Q: What does RPBE//rev-vdW-DF2 give for MoH2Cp2 adsorbed on Mo(321) precovered with 10.8 NH per nm² (slab cell with a surface area of 1.67 nm²) (remark: the same calculation in rev-vdW-DF2 missed its lab check on clean surfaces; a pose with a barely broken bond is lower; an adsorbed state may be short-lived)?
A: The ΔE_ads (negative for stable adsorption) is 0.18 eV.

Task: estimate the r²SCAN+rVV10//rev-vdW-DF2 result for CH3Cl adsorbed on Al/Cu-terminated θ-CuAl2(101) (remark: the same calculation in rev-vdW-DF2 missed its lab check).
Answer: ΔE_ads (negative for stable adsorption) -0.30 eV and E_f [CH4(g)/HCl(g)/H2(g) reference] 0.64 eV

Q: What does ωB97M-V//r²SCAN+rVV10 give for C2H6 adsorption on fluorinated bixbyite In2O3(111), bridging F coverage 3.4 nm⁻² (intact molecule, surface coverage 0.56 nm^-2) (remark: not checked against measurements)?
A: The binding energy to the surface (negative if bound) is -0.45 eV.

Task: estimate the RPBE-D3//r²SCAN+rVV10 result for SiH2Cl2 on zinc-blende ZnS(110) covered by one H2S per top-layer Zn, one third dissociated to SH + H (intact molecule, surface coverage 0.82 nm^-2) (remark: not checked against measurements).
Answer: binding energy to the surface (negative if bound) -0.38 eV

Task: estimate the r²SCAN+rVV10//rev-vdW-DF2 result for MoF5 on N(CH3)2-precovered (3.2 nm⁻²) Si-terminated tetragonal MoSi2(112) (slab cell with a surface area of 1.24 nm²) (remark: the same calculation in rev-vdW-DF2 missed its lab check on clean surfaces; an adsorbed state may be short-lived; it may split as it lands).
Answer: ΔE_ads (negative for stable adsorption) -3.32 eV and change in E_ads with respect to the pristine surface (positive = less strongly bound) 0.09 eV

Task: estimate the r²SCAN+rVV10 result for CF2 on the bare InAs(110) surface (intact molecule, surface coverage 0.64 nm^-2) (remark: this method missed its lab check; a bond of the surface opens).
Answer: binding energy to the surface (negative if bound) -1.13 eV

Task: estimate the rev-vdW-DF2 result for RuF5 adsorbed on Ru/Si-terminated CsCl-type RuSi(110) precovered with 10.3 H per nm² (0.97 nm² cell) (remark: this method missed its lab check on clean surfaces; the layer rearranges into a higher form than its reference, and a lower one may exist; it may split as it lands).
Answer: ΔE_ads (negative for stable adsorption) -4.18 eV

Q: What does r²SCAN+rVV10 give for GaMe3 adsorbed on bare tetragonal SrTiO3(001), SrO-ended (intact molecule, surface coverage 0.83 nm^-2) (remark: not checked against measurements; the real surface's reconstruction is left out)?
A: The binding energy to the surface (negative if bound) is -2.35 eV.

Task: estimate the r²SCAN+rVV10 result for WF6 adsorbed on fluorinated hexagonal La2O3(0001), with 15.0 F per nm² (coverage 0.83 per nm², intact) (remark: not checked against measurements; one of several forms of this termination; the surface is metastable, as it has a lower form).
Answer: binding energy to the surface (negative if bound) -0.76 eV

Task: estimate the r²SCAN+rVV10 result for ZrCl4 adsorbed on α-cristobalite SiO2(101) with 4.9 Cl per nm² (coverage 0.61 per nm², intact) (remark: not checked against measurements).
Answer: binding energy to the surface (negative if bound) -0.39 eV

Task: estimate the optB88-vdW//rev-vdW-DF2 result for HCHO on EtCp-precovered Ir(111) (1.9 EtCp/nm²) (slab cell with a surface area of 1.61 nm²) (remark: the same calculation in rev-vdW-DF2 missed its lab check on clean surfaces).
Answer: ΔE_ads (negative for stable adsorption) -0.99 eV

Task: estimate the r²SCAN+rVV10//rev-vdW-DF2 result for SiH4 on the CH3O-modified TaSi2(10-12) slab (silicon termination, initial CH3O surface density 7.9 per nm²) (slab cell with a surface area of 1.53 nm²) (remark: the same calculation in rev-vdW-DF2 missed its lab check on clean surfaces; the surface itself rearranges; the layer rearranges into a lower form than its reference; an adsorbed state may be short-lived; it may split as it lands; the layer has a lower arrangement that the search missed; the search may have missed a lower arrangement of the layer; may include a further rebuilding of the surface).
Answer: ΔE_ads (negative for stable adsorption) -0.20 eV

Q: What does RPBE//rev-vdW-DF2 give for AlCpCl2 adsorbed on Al/Cu-terminated η2-CuAl(001) (axes b < c < a) (remark: the same calculation in rev-vdW-DF2 missed its lab check)?
A: The ΔE_ads (negative for stable adsorption) is -0.97 eV and the formation energy ΔEf with respect to solid aluminum and gaseous CH4, HCl and H2 is 3.46 eV.

Q: What does optB88-vdW//rev-vdW-DF2 give for Rh(100) with adsorbed AlF3 (remark: the same calculation in rev-vdW-DF2 missed its lab check)?
A: The ΔE_ads (negative for stable adsorption) is -1.40 eV and the energy of formation from Al(s), HF(g) and H2(g) is -5.46 eV.

Task: estimate the ωB97M-V//r²SCAN+rVV10 result for GaN(0001) with OH on three of every four top Ga atoms and H2O on the fourth, with adsorbed WCl5 (intact molecule, surface coverage 0.95 nm^-2) (remark: not checked against measurements; the slab has an unscreened polarization field; the surface is metastable, as it has a lower form; at best metastable, as a reacted form is lower in r2SCAN+rVV10; a bond of the surface opens).
Answer: binding energy to the surface (negative if bound) -2.02 eV

Q: What does rev-vdW-DF2//r²SCAN+rVV10 give for ClF3 adsorbed on Si0.5Ge0.5(100)-(2×1), with one Cl on each dimer atom (coverage 0.82 per nm², intact) (remark: not checked against measurements; one random arrangement of the alloy; at best metastable, as a reacted form is lower in r2SCAN+rVV10)?
A: The binding energy to the surface (negative if bound) is -0.46 eV.

Task: estimate the r²SCAN+rVV10//rev-vdW-DF2 result for SiH3CH3 adsorbate on delta-Ni2Si(100) indexed with b < a < c, Ni termination, precovered with Si at 13.4 nm⁻² (slab cell with a surface area of 1.05 nm²) (remark: the same calculation in rev-vdW-DF2 missed its lab check on clean surfaces).
Answer: ΔE_ads (negative for stable adsorption) -0.38 eV

Task: estimate the HSE06-D3//r²SCAN+rVV10 result for Si(OEt)4 adsorbed on bare In0.5Ga0.5As(110) (intact molecule, surface coverage 0.51 nm^-2) (remark: the same calculation in r2SCAN+rVV10 missed its lab check; the alloy is an ordered stand-in).
Answer: binding energy to the surface (negative if bound) -1.57 eV

Q: What does rev-vdW-DF2 give for Al(CH3)3 on F/Ru(0001) at an F precoverage of 11.8 atoms/nm² (slab cell with a surface area of 1.02 nm²) (remark: this method missed its lab check on clean surfaces; it may split as it lands)?
A: The ΔE_ads (negative for stable adsorption) is -1.70 eV.

Task: estimate the r²SCAN+rVV10//rev-vdW-DF2 result for SiHCl3 on IrSi(011) (axes b < a < c), Si termination, precovered with 19.1 Ir per nm² (slab cell with a surface area of 1.57 nm²) (remark: the same calculation in rev-vdW-DF2 missed its lab check on clean surfaces; the surface itself rearranges; it may split as it lands).
Answer: ΔE_ads (negative for stable adsorption) -0.87 eV

Q: What does ωB97M-V//r²SCAN+rVV10 give for CO adsorbed on chlorinated α-Al2O3(0001) bearing 5.1 terminal Cl and 5.1 bridging OH per nm² (intact molecule, surface coverage 0.73 nm^-2) (remark: not checked against measurements)?
A: The binding energy to the surface (negative if bound) is -0.22 eV.

Task: estimate the r²SCAN+rVV10 result for Pt(MeCp)Me3 adsorbed on bare Cu2O(111) (coverage 0.81 per nm², intact) (remark: not checked against measurements; partly dissociated, with a bond stretched by over 18%).
Answer: binding energy to the surface (negative if bound) -1.68 eV

Q: What does rev-vdW-DF2 give for AlI3 at Al-terminated ZrAl3(110) (D0₂₃ phase) (remark: this method missed its lab check; some starts fell apart, so it may be short-lived)?
A: The ΔE_ads (negative for stable adsorption) is -2.56 eV and the energy of formation from Al(s), HI(g) and H2(g) is -5.27 eV.

Task: estimate the rev-vdW-DF2 result for H2 adsorbed on Si-terminated tetragonal WSi2(112) precovered with 9.6 N per nm² (1.24 nm² cell) (remark: this method missed its lab check on clean surfaces; the surface itself rearranges; the layer rearranges into a lower form than its reference; may include a further rebuilding of the surface).
Answer: ΔE_ads (negative for stable adsorption) -0.10 eV and change in E_ads with respect to the pristine surface (positive = less strongly bound) -0.04 eV

Task: estimate the HSE06-D3//r²SCAN+rVV10 result for NH2 adsorbed on diamond(111), with one H on each top C atom (coverage 1.14 per nm², intact) (remark: not checked against measurements; at best metastable, as a reacted form is lower in r2SCAN+rVV10).
Answer: binding energy to the surface (negative if bound) -0.15 eV

Task: estimate the r²SCAN+rVV10 result for ZrCp(NMe2)3 adsorbed on bare Ta(110) (coverage 0.81 per nm², intact) (remark: this method missed its lab check; partly dissociated, with a bond stretched by over 18%; at best metastable, as a reacted form is lower in r2SCAN+rVV10).
Answer: binding energy to the surface (negative if bound) -4.71 eV

Q: What does ωB97M-V//r²SCAN+rVV10 give for aniline adsorbed on amorphous Ta2O5 with 4.7 OH per nm² (intact molecule, surface coverage 0.79 nm^-2) (remark: not checked against measurements; one small patch, and a learned potential made the glass; the surface is metastable, as it has a lower form)?
A: The binding energy to the surface (negative if bound) is -1.43 eV.

Q: What does rev-vdW-DF2//r²SCAN+rVV10 give for C2H6/wz-ZnO(10-10) (clean) (intact molecule, surface coverage 0.75 nm^-2)?
A: The binding energy to the surface (negative if bound) is -0.33 eV.

Task: estimate the ωB97M-V//r²SCAN+rVV10 result for hexafluorobutadiene adsorbed on bare bixbyite Y2O3(111) (intact molecule, surface coverage 0.52 nm^-2) (remark: not checked against measurements; at best metastable, as a reacted form is lower in r2SCAN+rVV10).
Answer: binding energy to the surface (negative if bound) -3.15 eV

Q: What does optB88-vdW//rev-vdW-DF2 give for atomic F adsorbed on Si-terminated NbSi2(10-12) precovered with 13.7 Si per nm² (1.53 nm² cell) (remark: the same calculation in rev-vdW-DF2 missed its lab check on clean surfaces; the surface itself rearranges; the layer has a lower arrangement that the search missed)?
A: The ΔE_ads (negative for stable adsorption) is -5.52 eV and the change in E_ads with respect to the pristine surface (positive = less strongly bound) is -0.39 eV.

Task: estimate the RPBE//rev-vdW-DF2 result for a SiH2Cl2 adsorbate on Si-terminated NiSi2(111) bearing 15.6 Ni atoms nm⁻² (slab cell with a surface area of 1.15 nm²) (remark: the same calculation in rev-vdW-DF2 missed its lab check on clean surfaces; an adsorbed state may be short-lived; it may split as it lands).
Answer: ΔE_ads (negative for stable adsorption) -0.85 eV

Task: estimate the rev-vdW-DF2 result for TDMAT on clean Al(111) (intact molecule, surface coverage 0.91 nm^-2) (remark: the same calculation in r2SCAN+rVV10 missed its lab check; partly dissociated, with a bond stretched by over 18%).
Answer: binding energy to the surface (negative if bound) -1.33 eV